First-principles data

formula, space group, system, functional, theoretical E_gap [eV]
Ba2LaNbO6, C2/m, -1% biaxial strain in the (100) plane, PBEsol, 3.02